Simulation summary

NaBe₂Zn₂P₃ in No. 160, R3m ordering, 67% unlike pairs | LDA (remark: doubtful: it includes the strain energy of another functional's geometry) | energy relative to the R-3m order with 67% unlike pairs -26.12 meV/atom